DFT results

Compound, Case, Functional, Remark, Result
Cu (fcc) sigma-9 (221)[1-10] symmetric tilt boundary containing Zn, A = 0.77 nm² per solute, DFT (r2SCAN), only its sign was checked against measurements, "Δ(2γ_int) per solute atom in the Rice-Wang model, solute in the as-cleaved position (negative = embrittling) -0.19 eV; work of separation with solute minus that without, per area (solute not moved to another surface site after cleavage) -0.04 J/m²"
dissociation of BH2OC(CF3)(CHC(CF3)(O))* into hfac* and BH2* on the Ru(0001) surface, hfac: hexafluoroacetylacetonate, harmonic transition-state theory on optB88-vdW//rev-vdW-DF2, the same calculation in rev-vdW-DF2 missed its lab check on barriers, "log10 of the forward rate coefficient in s⁻¹ at 200 °C 5.6; log10 of the forward rate coefficient in s⁻¹ at 300 °C 6.9; log10 of the forward rate coefficient in s⁻¹ at 400 °C 7.8; log10 of the reverse rate constant in s⁻¹ at 300 °C, per site at unit coverages 9.4; log10 of the reactive sticking coefficient at 300 °C 0.0"
Si-terminated bare CoSi2(111) surface (outermost trilayer Si-Co-Si), "S atom (bonded to 2 Si and Co of the surface) of reacted COS (split into CO (on Co) and S (on Co and Si)), areal coverage of 0.91 per square nanometer", r2SCAN ΔSCF on r2SCAN+rVV10 geometries, "its lab check passed, but had no case like this; other products may be lower", "binding energy of the S 2p3/2 photoemission line (zero at the Fermi level, calibrated using one measured line) 161.24 eV"
clean Mo(110), "Al atom (in C2H6Al; bonded to 2 C, and to 3 Mo of the surface) of the adsorbed product of the step AlMe3 → AlMe2* + Me*, areal coverage of 0.89 per square nanometer", r2SCAN+rVV10, the product may have lower forms, smallest bonded Al–C distance 1.96 Å; d_max(Al–C) 2.10 Å; minimum adsorbate–substrate bond length d(Al–Mo) 2.71 Å; distance from Al to the farthest surface Mo atom bonded to it 2.77 Å; vertical distance above the highest heavy atom of the adsorbate-free surface 2.1 Å